Calculated properties

- NbZrAl4 [F-43m]: PET-OMAD-S (machine-learned potential) average volume per atom 16.4 Å³/atom
- MgYCu2 [P6_3/mmc], P = 10 GPa: GGA-PBEsol average volume per atom 16.3 Å³/atom
- MgYNO [Pca2_1]: OFR2 average volume per atom 12.7 Å³/atom
- Pb2HfTiO6 [Fm-3m]: MACE-MPA-0+D3(BJ) (machine-learned potential) average volume per atom 13.2 Å³/atom